Calculated properties

According to DFT-r2SCAN, the APB on (110) in cubic indium monophosphide (F-43m) (after sliding sideways from the ideal structure, with 10×10²⁰ free electrons per cm³) (remark: not checked against measurements) has a planar fault energy of 424 mJ/m². At the ωB97X-D3(BJ) level, gaseous Ru(C2H4)(CO)2⁺ (doublet, cation of: dicarbonyl(ethylene)ruthenium) shows a zero-point energy E_ZP of 1.934 eV. According to DFT-r2SCAN, an In atom (neighbours O at 2.00, 2.06, 2.11 and 2.23 Å; nearest metal In at 3.28 Å; 2.29 Å from the defect) at an O vacancy (charge +2; the missing O was bonded to 4 In; nearest metals In at 2.1 Å, In at 2.3 Å, In at 2.7 Å, In at 2.9 Å and In at 3.2 Å) in non-crystalline In–Ga–Zn oxide with [In]:[Ga]:[Zn] = 10:1:1 (remark: such values missed their lab check, which had only other elements; a learned potential made the glass) has an indium-115 quadrupolar coupling C_Q of -404 MHz and a η_Q of 0.40. At the DFT-PBEsol level, the band of the N-H stretch of weakly hydrogen-bonded NH bonded to three Al (6 modes per cell) on AlN(10-10) with 1 ML NH2 atop surface Al and 1 ML H atop surface N (one per site) (0.9 nm² cell) shows an intensity-weighted band centre (harmonic) of 3146 1/cm. According to r2SCAN+rVV10, a full inhibitor layer of 1-hexyne (bound by BuCCH → C6H9* + ½ H2) on clean (110) surface of molybdenum (1.54 nm² cell, 5.9 molecules per nm²) has a work function (WF) of 3.49 eV. According to r2SCAN+rVV10, a free monolayer of WS2 (remark: a thin slab's edges, which may be those of its other face) has an E_VBM vs. vacuum level of -5.95 eV and an E_C relative to E_vac of -3.98 eV. At the r2SCAN+rVV10 level, initially bare β-Si3N4(10-10), after adsorbing 1.5 HCl per nm² (1.32 nm² cell) (remark: a rebuilt layer, which a real surface needn't reach) shows a vacuum level offset between the modified and unmodified surfaces (modified minus unmodified), referenced to the bulk-like region of the slab of -0.43 eV. According to DFT-r2SCAN, nitrogen at an interstitial site in cubic dysprosium sesquioxide has a nearest-neighbor N-O distance (charge state +3) of 1.30 Å and a nearest-neighbor N-O distance (charge state +2) of 1.36 Å. According to PBEsol ΔSCF on r2SCAN+rVV10 geometries, a C atom (in a molecule with no bond to the surface; bonded to 2 H and 2 C; one of 2 alike) of intact adsorbed tricarbonyl(1,3-cyclohexadiene)ruthenium on amorphous SiO2 with 4.1 OH per nm² (coverage 0.69 per nm²) (remark: its lab check passed, but had no case like this; one small patch, and a learned potential made the glass; the surface is metastable, as it has a lower form) has a C 1s core-electron binding energy (CEBE) from the adsorbate-free substrate's vacuum level on a scale anchored to one measured line of 290.13 eV. According to LAK with a full core hole on r2SCAN geometries, an O atom (neighbours Zn at 1.93 Å (which has 4 O), In at 2.09 Å (4 O), In at 2.29 Å (5 O), Zn at 2.42 Å (5 O); 2.71 Å from the defect) at an O vacancy (charge +2; the missing O was bonded to 2 In and 1 Ga; nearest metals In at 2.2 Å, Ga at 2.7 Å, Zn at 2.7 Å, In at 2.7 Å and Zn at 3.0 Å) in amorphous In-Ga-Zn oxide (In:Ga:Zn = 2:1:1) (1 eV broadening, energy scale calibrated to ZnO's measured peak) (remark: not checked against measurements; a learned potential made the glass) has a cross section at the 1st of 7 maxima in the O K-edge NEXAFS spectrum of 0.29 Mb, an O K-edge absorption cross section at the 2nd of 7 peaks of 0.73 Mb, a σ_peak (O K-edge XAS, peak 3 of 7) of 0.87 Mb, an oxygen K-edge X-ray absorption cross section at peak 4 of 7 of 0.70 Mb, an oxygen K-edge X-ray absorption cross section at peak 5 of 7 of 0.50 Mb and an oxygen K-edge X-ray absorption cross section at peak 6 of 7 of 0.51 Mb. At the ωB97M-V//PBE0-D3(BJ) level, the gas-phase reaction B(CH2Ph)Cl2 → BCl2 + CH2Ph (remark: not checked against measurements) shows a bond dissociation enthalpy, ΔH_298 of 392.4 kJ/mol, a Gibbs energy change on reaction at 298 K and 1 bar of 338 kJ/mol, a Gibbs energy change on reaction at 500 K and 1 bar of 299 kJ/mol and a Gibbs energy change on reaction at 700 K and 1 bar of 259 kJ/mol. At the transition-state theory on PBE0-D3(BJ) level, the gas-phase reaction AlH2(iBu) → AlH3 + Me2C=CH2 (remark: not checked against measurements; the saddle lies below the separated products) shows a log10 of the high-pressure-limit unimolecular rate constant k∞ in s⁻¹ at 200 °C of 2.8, a log10 of the high-pressure-limit unimolecular rate constant k∞ in s⁻¹ at 300 °C of 4.5 and a log10 of the high-pressure-limit unimolecular rate constant k∞ in s⁻¹ at 400 °C of 5.8. At the r2SCAN+rVV10 level, a free-standing (011) slab of polar orthorhombic (Pca21) Hf0.5Zr0.5O2 with 8 cation layers (polar axis c, Hf and Zr in alternate planes, bare, faces named by its polarization as cut) (remark: not checked against measurements; the film left that phase as it relaxed, and what it became depends on the search) shows an average M–O_3c bond length on the negative polar face of 2.15 Å and a mean Bader charge q_B of oxygen with 3 cation neighbours at the negatively polarised face of -1.31 e. According to PBE0-D3(BJ)//ωB97X-D3(BJ), the gas-phase dissociative ionization e⁻ + SnCl2(NEt2) → SnCl(NEt2) + Cl⁺ + 2 e⁻ (remark: not checked against measurements) has a thermochemical threshold at 0 K of 15.32 eV. At the transition-state theory on r2SCAN+rVV10 (no better than guessing on published processes) level, the initial uptake of (cyclopentadienyl)trimethoxohafnium after the inhibitor aniline (100 Pa; a full layer wherever it stays) on bare W(110) versus amorphous Si3N4 with surface densities of 4.3 nm⁻² NH2 and 4.3 nm⁻² NH (precursor at 10 Pa) (remark: this method missed its lab check on sticking probabilities; first steps on ideal surfaces, not a film's selectivity; one patch of a glass that a learned potential made; the slab has a lower form; this approach missed its lab check on selectivity; uptake on W(110) is rough) shows a log10 of the uptake selectivity for W(110) over Si3N4 (ratio of rates) at 150 °C of 0.2, a log10 of the uptake selectivity for W(110) over Si3N4 (ratio of rates) at 250 °C of -0.8 and a log10 of the uptake selectivity for W(110) over Si3N4 (ratio of rates) at 350 °C of -1.2. According to PBEsol on HSE06 geometries, a zinc divacancy in monoclinic indium gallium zinc oxide (P2/m) (Ga and Zn ordered in rows, charge -1, spin 1/2, about C1 symmetry, nucleus: In with 6 O at 2.08 to 2.27 Å, 4.67 Å from the atom with the most spin) has a quadrupolar coupling constant C_Q of ¹¹⁵In of 232 MHz and a site spin magnetisation (Voronoi-cell integration) of 0.001 electrons. At the ωB97M-V/SMD//B3LYP-D4 level, the intermediate in the aqueous cleavage of the Si-O bond of Si(OH)3-OAs(OH)2 (a cluster model of arsenic-doped oxide) by F⁻ (3 further explicit waters, etchant at 1 mol/L, associative path; at this point: adduct) shows a bond order (Wiberg) of the Si–O linkage to the departing fragment of 0.56, an IAO atomic charge at the Si centre of 1.88 e, a q_IAO(leaving O) of -0.94 e and a Wiberg bond index (WBI) for the new Si-F bond of 0.46. At the ωB97M-V//ωB97X-D3(BJ) level, the gas-phase fragmentation of the ZnS anion to S⁻ and neutral Zn (remark: not checked against measurements) shows a D(0 K) of 1.55 eV. According to r2SCAN+rVV10, t-Hf0.5Zr0.5O2:Ba (P42/nmc) with 6.25% Ba on the cation sublattice and 3.12% charge-compensating V_O on the O sublattice (clamped to the polar phase's (111) plane at +2% biaxial strain, in its own lowest orientation, one quasi-random Hf15Zr15Ba2O62 cell) (remark: not checked against measurements; the tetragonal cell is distorted, and is tetragonal only on average) has a shortest axis of the pseudocubic unit cell of 5.146 Å, a second-longest pseudocubic lattice parameter of 5.185 Å and a largest pseudocubic lattice parameter of 5.247 Å. According to harmonic transition-state theory on r2SCAN+rVV10//rev-vdW-DF2, the reaction RhCp(CO)2* + O* → Rh(CO)2* + cyclo[CH(O)CHCHCHCH]* on Rh(111) precovered with 10.2 O per nm² (1.57 nm² cell) (remark: the same calculation in rev-vdW-DF2 missed its lab check on clean surfaces' barriers; the barrier may be far too high, as the path may not begin at the reactant's lowest pose; the layer rearranges into a higher form than its reference, and a lower one may exist; the barrier may be too low, as DFT didn't follow the whole path; only an estimate, as no saddle converged; the slab's lower magnetic state isn't used; may be too fast, as any rise to the separated fragments isn't counted) has a 200 °C forward rate constant per site at unit coverages, log10(k/s⁻¹) of -22.3, a 300 °C forward rate constant per site at unit coverages, log10(k/s⁻¹) of -15.9 and a 400 °C forward rate constant per site at unit coverages, log10(k/s⁻¹) of -11.4. According to optB88-vdW//rev-vdW-DF2, atomic F coadsorbed with 13.8 preadsorbed Zn atoms per nm² on Ru(0001) (1.02 nm² cell) (remark: the same calculation in rev-vdW-DF2 missed its lab check on clean surfaces; the surface itself rearranges) has an adsorption energy ΔE_ads (exothermic negative) of -4.76 eV and a change in E_ads with respect to the pristine surface (positive = less strongly bound) of -0.50 eV. At the ωB97X-D3(BJ) level, gaseous SnHI2⁺ (singlet, cation of: hydridodiiodotin) shows a harmonic vibrational frequency of mode 1 of 6 (ascending order) of 62 1/cm, a harmonic vibrational frequency of mode 2 of 6 (ascending order) of 233 1/cm, a harmonic vibrational frequency of mode 3 of 6 (ascending order) of 290 1/cm, a harmonic vibrational frequency of mode 4 of 6 (ascending order) of 369 1/cm, a harmonic vibrational frequency of mode 5 of 6 (ascending order) of 551 1/cm and a harmonic vibrational frequency of mode 6 of 6 (ascending order) of 2042 1/cm. At the optB88-vdW//rev-vdW-DF2 level, the reaction SiIN(CH3)2* → SiN(CH3)2* + I* on Si-terminated HfSi(210) (axes b < c < a) (remark: the same calculation in rev-vdW-DF2 missed its lab check; no saddle was found on the path) shows an energy barrier of the proposed pathway from the adsorbed reactant of 0.13 eV. According to PBE0-D3(BJ)/SMD//B3LYP-D4, the rupture of the Ge–O linkage of GeH3-OH by HF acting together with H3O⁺ in water (3 further explicit waters, etchant at 1 mol/L, its parts already together, associative path) (remark: this method missed its lab check; in ωB97M-V/SMD it lies below a neighboring minimum, so is no barrier from that side) has a Gibbs free energy difference ΔG at 25 °C of transition state 1 (Ge-F formation accompanied by H transfer) with respect to the sum of the isolated reactants of 17.9 kJ/mol. According to HSE06-D3(BJ)//r2SCAN+rVV10, the etch step Cl2(g) → Cl (on a further Si) + Cl (on a further Si), with the surface's Si-Si parted (the first reaction of Cl2 near the C-Si back bond of (*Si)2CCl2; once the site has reacted with 1 Cl2; C in place of the reacting Si atom) on silicon (100) surface in the 2×1 reconstruction with one chlorine atom at each end of every dimer (1.18 nm² cell) (remark: not checked against measurements; includes the strain of a crowded layer) has an energy of adsorption before reaction (negative = favourable) of -0.25 eV and a product energy minus the sum of the isolated reactant energies of -1.64 eV. According to LAK + Boltzmann transport with a constant relaxation time, orthorhombic RhTaTe4 (Pmn21) (r2SCAN structure, axes a < b < c) (remark: the same calculation in r2SCAN missed its lab check on Hall coefficients for a constant mean free path; without dispersion, so weakly bound layers or chains may lie too far apart; its Fermi surface is small, so slight doping could change this greatly; so anisotropic that a polycrystal's value can lie far from the mean) has a weak-field ordinary Hall coefficient at 295 K with the magnetic field along the a axis of 444 ×10⁻¹⁰ m³/C, an ordinary Hall coefficient R_0 at 295 K in a weak field parallel to b (negative for electron-like carriers) of 164 ×10⁻¹⁰ m³/C, an ordinary weak-field Hall coefficient at 295 K with the field along the c axis (negative for electron-like carriers) of -61.0 ×10⁻¹⁰ m³/C and an ordinary R_H at 295 K (low-field limit, directional average, negative if electron-like) of 182 ×10⁻¹⁰ m³/C. According to DFT-r2SCAN, interstitial C at the coincidence interface of B20 CoSi(001) with N-terminated TiN(111) (one solute atom per 1.15 nm², matched at 6:15 surface cells, rotated by 0°, TiN strained by 1.5% and -2.4%) (remark: not checked against measurements; an idealized interface, with no sites tried inside the TiN; may not be fully relaxed; the host has moments that may be an artifact; the interface was relaxed in a higher electronic state) has a segregation energy of the most favorable segregation site, with respect to an interstitial site in bulk CoSi (negative for binding) of -3.95 eV. At the DFT (LDA) level, wurtzite ZnO doped with 4.17% Ca on the cation sites (stress-free, one quasi-random Zn46Ca2O48 cell, single domain) (remark: the same calculation in r2SCAN+rVV10 missed its lab check) shows a d33 piezoelectric coefficient of 13.6 pm/V, a d31 piezoelectric coefficient of -6.7 pm/V, a d15 piezoelectric coefficient of -14.2 pm/V and a clamped-film piezoelectric coefficient d33,f along c of 6.16 pm/V. According to DFT (LDA), wurtzite AlN alloyed with Zn and Hf at 25% and 25% of the cation sites, respectively (stress-free, one quasi-random Al24Zn12Hf12N48 cell, single domain) (remark: not checked against measurements) has a stiffness matrix element C11 of 285 GPa, a stiffness matrix element C12 of 149 GPa, a stiffness matrix element C13 of 135 GPa, a stiffness matrix element C33 of 196 GPa and a stiffness matrix element C44 of 85 GPa. At the LAK on r2SCAN geometries level, a Zn atom (bonded to 5 O at 1.94 to 2.21 Å) in non-crystalline In–Ga–Zn oxide with [In]:[Ga]:[Zn] = 3:1:1 (defect-free, quenched sample 2) (remark: such values missed their lab check; a learned potential made the glass) shows a C_Q(⁶⁷Zn) of -14.1 MHz. According to transition-state theory on r2SCAN+rVV10, the reaction Si-CH3 + HF → Si-F + CH4 of one molecule with one Si-CH3 bond in amorphous hydrogenated silicon carbide (a-SiC:H) containing 42 at.% hydrogen (Si40C44H60 model) (at one 1.88 Å bond picked as typical, with the attacked Si bonded to 1 H and 3 C, and the leaving C to 3 H and 1 Si at angles of 109°, 111° and 115° to the bond) (remark: not checked against measurements; the glass is a bond-switching model; no tunnelling or back reaction) has a log10 of the pre-exponential factor in s⁻¹ at 900 °C, including the zero-point contribution of 13.5. At the DFT-PBEsol level, Hf0.5Zr0.5O2 (polar orthorhombic, No. 29) doped with In and Ta on 6.25% and 6.25% of the cation sites respectively (stress-free, one quasi-random Hf14Zr14In2Ta2O64 cell, single domain, axis 1 the long one and 3 along the polarization as counted from fluorite) (remark: not checked against measurements) shows a stiffness matrix element C11 of 357 GPa, a stiffness matrix element C22 of 379 GPa, a stiffness matrix element C33 of 368 GPa, a stiffness matrix element C23 of 128 GPa, a stiffness matrix element C13 of 108 GPa and a stiffness matrix element C12 of 143 GPa.